r2SCAN run on Si substituting for Ti at the coincidence interface of C54 TiSi2(001) with Si-terminated 3C-SiC(111), substituting on the most compressed Ti site, one antisite atom per 0.59 nm², matched at 3:7 surface cells, rotated by 10.7°, SiC strained by 1.6% and 1%, with a the shortest axis and c the longest (remark: not checked against measurements; an idealized interface, with no sites tried inside the SiC) finished: segregation energy relative to a substitutional site in bulk TiSi₂ (negative = favorable segregation) = -1.44 eV
r2SCAN+rVV10 run on Cl substituting for Si at the coincidence interface of C54 TiSi2(001) with two sheets of graphene, substituting on the most compressed Si site, one solute atom per 0.59 nm², matched at 1:4 surface cells, rotated by 0.1°, graphene strained by -2.8% and -3.4%, with a the shortest axis and c the longest (remark: not checked against measurements; an idealized interface, with no sites tried inside the graphene) finished: segregation energy relative to a substitutional site in bulk TiSi₂ (negative = favorable segregation) = 0.56 eV
r2SCAN run on TiSi₂ (Strukturbericht C54), (131) twin boundary, S on Ti site, substituting for Ti 3.5 Å from the boundary plane, one solute atom per 0.73 nm², with a the shortest axis and c the longest (remark: not checked against measurements; the solute relaxes over 1 Å off that site) finished: segregation energy relative to a substitutional site in bulk TiSi₂ (negative = favorable segregation) = -0.07 eV
r2SCAN run on Si substituting for Ti at the coincidence interface of C54 TiSi2(001) with Ta-terminated WC-type TaN(0001), substituting for Ti 1.1 Å from the interface plane, one antisite atom per 1.38 nm², matched at 7:19 surface cells, rotated by 4.2°, TaN strained by -1.2% and -1.8%, with a the shortest axis and c the longest (remark: not checked against measurements; an idealized interface, with no sites tried inside the TaN; the host has moments that may be an artifact) finished: segregation energy relative to a substitutional site in bulk TiSi₂ (negative = favorable segregation) = -2.60 eV
PBEsol run on Si substituting for Ti at the coincidence interface of C54 TiSi2(001) with Ti-terminated TiN(111), one antisite atom per 1.38 nm², matched at 7:19 surface cells, rotated by 4.2°, TiN strained by -3.1% and -3.6%, with a the shortest axis and c the longest (remark: not checked against measurements; an idealized interface, with no sites tried inside the TiN; the host has moments that may be an artifact; the interface was relaxed in a higher electronic state) finished: E_seg at the most stable segregation site, relative to a substitutional site in bulk TiSi₂ (negative if bound) = -3.13 eV
PBEsol run on Ti substituting for Si at the metastable form of the coincidence interface of C54 TiSi2(001) with N-terminated wurtzite AlN(000-1), one antisite atom per 0.79 nm², matched at 4:9 surface cells, rotated by 0.1°, AlN strained by 2.5% and 1.9%, with a the shortest axis and c the longest (remark: not checked against measurements; an idealized interface, with no sites tried inside the AlN; the clean interface may be only metastable) finished: E_seg at the most stable segregation site, relative to a substitutional site in bulk TiSi₂ (negative if bound) = -1.82 eV
r2SCAN run on S substituting for Ti at the coincidence interface of C54 TiSi2(001) with bcc Ta(110), substituting on the most open Ti site, one solute atom per 1.18 nm², matched at 6:15 surface cells, rotated by 10.7°, Ta strained by 1.6% and 0.2%, with a the shortest axis and c the longest (remark: not checked against measurements; an idealized interface, with no sites tried inside the Ta) finished: segregation energy relative to a substitutional site in bulk TiSi₂ (negative = favorable segregation) = -3.26 eV
r2SCAN run on substitutional P on the Ti site at the coherent C54 TiSi₂(001)/O-terminated α-quartz SiO₂(0001) interface, one solute atom per 0.59 nm², matched at 1:1 surface cells, rotated by 0.1°, SiO2 strained by -2.9% and -3.4%, with a the shortest axis and c the longest (remark: not checked against measurements; an idealized interface, with no sites tried inside the SiO2; the solute relaxes over 1 Å off that site) finished: E_seg at the most stable segregation site, relative to a substitutional site in bulk TiSi₂ (negative if bound) = -2.66 eV